DFT results

| Formula | Symmetry | System | Method | Calculated band gap Eg [eV] |
|---|---|---|---|---|
| Au₂Nb₃ | I4/mmm | +3% uniaxial strain along [001], other dimensions held | vdW-DF2 | 0.00 |
| Cu2CdGeS2Te2 | Ama2 | +1.6% biaxial strain in the (100) plane | WC | 0.00 |
| TaCsF₆ | R3̄ | on the lattice of TlTaF6 | GGA-PBEsol | 6.51 |
| Al8N2AsP3Sb2 | C2 | on the lattice of Ga8N2AsP3Sb2 | LMBJ | 1.42 |